Computed values

gas-phase dissociation mmp → CH3OCH2C(CH3)2 + O, parent molecule: 1-methoxy-2-methyl-2-propoxyl radical by B2GP-PLYP-D3(BJ)//ωB97X-D3(BJ) (remark: not checked against measurements) → BDE(0 K) 3.82 eV
gas-phase dissociation SiCl2(SMe2) → SiCl2 + Me2S by B2GP-PLYP-D3(BJ)//ωB97X-D3(BJ) (remark: not checked against measurements) → BDE(0 K) 0.79 eV
the gas-phase dissociation WO2(NMe2) → WO(NMe2) + O by PBE0-D3(BJ)//ωB97X-D3(BJ) (remark: not checked against measurements) → BDE(0 K) 7.35 eV
the gas-phase dissociation GaMe3 → GaMe2 + CH3 by B2GP-PLYP-D3(BJ)//ωB97X-D3(BJ) (remark: not checked against measurements) → BDE(0 K) 3.17 eV
gas-phase dissociation n-C3F7OCF=CF2 → CF2OCFCF2 + C2F5, parent molecule: perfluoro(propyl vinyl ether) by B2GP-PLYP-D3(BJ)//ωB97X-D3(BJ) (remark: not checked against measurements) → BDE(0 K) 3.75 eV
gas-phase dissociation Hf(NMe2)3(OH) → Hf(NMe2)3 + OH by PBE0-D3(BJ)//ωB97X-D3(BJ) (remark: not checked against measurements) → BDE(0 K) 5.60 eV
removal of one fluorine atom from an isolated VF5 molecule to leave VF4 by r²SCAN-D4//ωB97X-D3(BJ) (remark: not checked against measurements; a structure keeps a stray imaginary mode) → BDE(0 K) 3.38 eV
removal of one fluorine atom from an isolated SnHF molecule to leave SnH by B2GP-PLYP-D3(BJ)//ωB97X-D3(BJ) (remark: not checked against measurements) → BDE(0 K) 4.91 eV
the gas-phase dissociation MgCl(OiPr) → MgCl + OiPr by PBE0-D3(BJ)//ωB97X-D3(BJ) (remark: not checked against measurements) → BDE(0 K) 3.82 eV
reaction CF3SH(g) → CF3(g) + SH(g), parent molecule: trifluoromethanethiol by ωB97M-V//ωB97X-D3(BJ) (remark: not checked against measurements) → BDE(0 K) 3.35 eV
reaction FeF(g) → Fe(g) + F(g) by r²SCAN-D4//ωB97X-D3(BJ) (remark: not checked against measurements; a ground state's spin is unsure) → BDE(0 K) 5.06 eV
the gas-phase dissociation SiMe2(OSiMe3) → SiMe(OSiMe3) + CH3 by CCSD(T)//ωB97X-D3(BJ) (remark: not checked against measurements) → BDE(0 K) 2.27 eV
removal of one bromine atom from an isolated PHBr molecule to leave PH by PBE0-D3(BJ)//ωB97X-D3(BJ) (remark: not checked against measurements) → BDE(0 K) 2.82 eV
the gas-phase dissociation BFBr → BF + Br by PBE0-D3(BJ)//ωB97X-D3(BJ) (remark: not checked against measurements) → BDE(0 K) 2.40 eV
removal of one oxygen atom from an isolated HfO(OH) molecule to leave Hf(OH) by PBE0-D3(BJ)//ωB97X-D3(BJ) (remark: not checked against measurements) → BDE(0 K) 7.39 eV
removal of one hydrogen atom from an isolated WHCl5 molecule to leave WCl5 by B2GP-PLYP-D3(BJ)//ωB97X-D3(BJ) (remark: not checked against measurements) → BDE(0 K) 1.33 eV